1. additional S atom in a-Ta2N, in one cell, at the most stable site, with nearby atoms Ta 2.51, Ta 2.52, Ta 2.52, Ta 2.56, Ta 2.61 Å away: r²SCAN (remark: a most stable site has a host atom moved to another place, and a lower one may have been missed; a learned potential made the glass) vibrational frequency of S in the fixed host (lowest of three modes) 264 cm⁻¹, vibrational frequency of S in the fixed host (middle of three modes) 323 cm⁻¹, vibrational frequency of S in the fixed host (highest of three modes) 332 cm⁻¹